An O atom (neighbours Zn at 1.87 Å (which has 4 O), Zn at 1.90 Å (4 O), In at 2.09 Å (5 O)) in a-In–Ga–Zn–O with cation ratio In:Ga:Zn = 1:1:2 (defect-free, quenched sample 8, 1 eV broadening, energy scale calibrated to ZnO's measured peak) was studied in LAK with a full core hole on r²SCAN geometries (remark: such values missed their lab check; a learned potential made the glass), where its O K-edge XANES onset energy at σ = 0.25 Mb equals 531.67 eV, its spectral centroid E$_c$ of the oxygen K-edge absorption in the range 528 to 548 eV equals 538.27 eV, its O K-edge XAS peak position (1st of 5 peaks) equals 533.1 eV, its hν at the 2nd of 5 O K-edge absorption maxima equals 536.7 eV, its O K-edge XANES peak position (peak 3 of 5) equals 538.5 eV and its position of the 4th of 5 absorption peaks at the O K edge equals 541.7 eV. the aqueous conversion of [Pb(SO4)(OH)(H2O)]⁻ (distorted trigonal pyramidal, singlet, ligand bound by 1 sulfuryl O) to [Pb(SO4)(OH)]⁻ (trigonal pyramidal, singlet, ligand bound by 2 sulfuryl O) (balanced by liquid water; ligand, in any protonation state: sulfate) was studied in LC-ωPBE-D3(BJ)/SMD//B3LYP-D4 with no outer waters (remark: not checked against measurements), where its change in standard Gibbs free energy at 25 °C equals -6.7 kJ mol⁻¹. a shorted capacitor of wurtzite AlN (0001) between CoAl(110) electrodes (8 cation planes thick, CsCl-type CoAl strained to fit the film, abrupt single-domain model, polarized from bottom to top, with one N vacancy in the outermost layer at the bottom interface, one per 42 Å², neutral cell) was studied in PBEsol on r²SCAN+rVV10 geometries (remark: not checked against measurements), where its ΔE$_{vac}$ (ref. N$_2$, 0 K, uncorrected) equals 2.71 eV. The band of the antisymmetric Hf-N stretch of N bonded to two C and Hf (mixed with the rock of CH3 bonded to C; one mode per cell) at the reacting site after the step Si-H* + Hf(NEtMe)4 → Si-Hf(NEtMe)3* + HNEtMe on H-terminated Si(111) (one H per surface Si atom) (1.2 nm² cell) was studied in GGA-PBEsol (remark: not checked against measurements; the product may have lower forms), where its I$_{IR}$ per cell (E ⊥ surface) equals 0.0 km/mol. Within r²SCAN, a Zn atom (bonded to 4 O; 2.77 Å from the defect) at interstitial H (charge +1; as a hydroxyl; nearest metals Ga at 2.4 Å, Zn at 2.5 Å, Zn at 2.6 Å, Zn at 2.8 Å and Ga at 2.9 Å) in amorphous Ga-Zn mixed oxide with a molar Ga-to-Zn ratio of 1:2 (remark: such values missed their lab check; a learned potential made the glass; includes a lasting rearrangement of the glass) is found to have a ⁶⁷Zn quadrupole coupling constant (C_Q) of 27.9 MHz and a η (EFG) of 0.59. Within r²SCAN+rVV10, the reaction O-Co(C5H5)* + H2O2 → O-Co(OOH)* + CpH (co-reactant's ligand exchange; following O-H* + CoCp2 → O-Co(C5H5)* + CpH; the grafted Co is bonded to one O and one OH of the surface) on α-cristobalite SiO2(101) with 4.9 single silanols per nm² (1.63 nm² cell) (remark: the reference surface isn't in its lowest form; the reference surface relaxed to a lower form; the surface rearranged as it relaxed) is found to have a ZPE correction to the activation barrier, relative to the adsorbed state of -0.19 eV, a ΔE$_{ZPE}$ of the TS with respect to the separated reactants of -0.08 eV, a ΔE$_{ZPE}$ of adsorption, prior to reaction of 0.11 eV and a zero-point correction to ΔE$_{rxn}$, from the separated reactants to the separated products of -0.01 eV. Within B3LYP-D4/C-PCM, the third transition state for Hf–O bond cleavage in HfF$_3$-OHf(OH)$_3$ (HfO$_2$ cluster model) by H$_3$PO$_4$ in water (3 further explicit waters, etchant at 1 mol/L, a path on which the metal first binds the new group; at this point: Hf-O breaks) is found to have a Hf–O(leaving group) distance of 3.228 Å and an imag. freq. (abs. value) of 85 cm^-1. a vacant N site near the interface of Si$_3$N$_4$ on both polar faces of Al$_{0.25}$Ga$_{0.75}$N (5.0 Å into the amorphous Si3N4 from interface 1, the metal face, (0001), of Al0.25Ga0.75N against Si3N4, at a site bonded to 3 Si) was studied in HSE (remark: one site in one model; a metastable level; the glass itself may hold the carrier; includes a wider rearrangement of the stack; the carrier is trapped on other atoms nearby; this method missed its lab check), where its E(+2/+1) − E$_V$, with E$_V$ of Al$_{0.25}$Ga$_{0.75}$N equals 0.78 eV, its E$_C$ − E$_t$ (+2/+1, Al$_{0.25}$Ga$_{0.75}$N) equals 2.94 eV, its E$_t$ − E$_v$ (+2/+1), a-Si$_3$N$_4$ equals 0.24 eV and its CTL (+2/+1) depth below the a-Si$_3$N$_4$ CBM equals 4.20 eV.